DFT results

Formula, Symmetry, System, Functional, Remark, Result
Al(C2H5)Cl2* → Al(C2H5)Cl* + Cl* on Al/Ir-terminated IrAl(110), -, -, rev-vdW-DF2, this method missed its lab check, activation energy (E_a) relative to the adsorbed reactant state 0.31 eV; TS energy vs. gas-phase reactant -1.73 eV
alpha-Al2O3, R-3c, "interstitial H next to interstitial O, charge +1, C1 symmetry, local vibrational mode: the 4th highest of 4, mainly a stretch of O-O", DFT-r2SCAN, "its lab check passed, but had no case like this", harmonic ¹⁶O → ¹⁸O isotope shift for the defect O atom -27.9 1/cm; isotopic shift in harmonic frequency on substituting ¹⁸O for ¹⁶O at a site 1.45 Å from the defect's O -26.3 1/cm